rev-vdW-DF2 gives BHOH* dissociation to BOH* + H* at the (111) surface of molybdenum a r(B···H) of the scissile bond in the transition structure of 1.73 Å, a modulus of the imaginary harmonic frequency of the transition structure on a rigid slab of 422 cm-1, a q_Bader(ads) at the TS of -0.89 e and a ZPE difference between transition state and initial state of -0.08 eV.